Computed values

NaLi2CuTiSe4 (space group P-42m), at 2 GPa; GGA-PBE; atomic volume 24 A^3/atom
ordered Na$_{0.75}$Li$_{0.25}$S (space group P-3m1, trigonal); PET-MAD-S 1.6+D3(BJ) (machine-learned potential); atomic volume 20 A^3/atom